| crystal | space group | system | functional | result |
|---|---|---|---|---|
| AgZn2AlS4 | I-42m | cell parameters taken from NaZn2AlS4 | r2SCAN | lowest optical phonon frequency at Γ (imaginary shown as negative) 59.41 cm⁻¹; mean clamped-ion dielectric constant 5.391; zero-frequency electronic refractive index (directional average) 2.322; optical birefringence (extraordinary minus ordinary) -0.070 |
| Ni3PdC | Pm-3m | - | MACE-MPA-0 (machine-learned potential) | lowest optical phonon frequency at Γ (imaginary shown as negative) 89.83 cm⁻¹ |